[revPBE] omega-phase titanium: density of states at the Fermi level = 0.846 states/eV per atom
[r2SCAN meta-GGA] 1T-niobium(IV) telluride (P-3m1): density of states at the Fermi level = 0.610 states/eV per atom, mean Fermi velocity ⟨vF⟩ = 4.896 10⁵ m/s
[DFT (PBEsol)] monoclinic ZrTiH4 (C2/m), under biaxial strain of -2% in the (001) plane: density of states at the Fermi level = 0.293 states/eV per atom, strain-induced change in total energy = 3.200 meV per atom, half-trace of the in-plane stress tensor (compression negative) = -2.922 GPa
[DFT (PBEsol)] monoclinic TaVGe2Si2 (Cm): density of states at the Fermi level = 0.336 states/eV per atom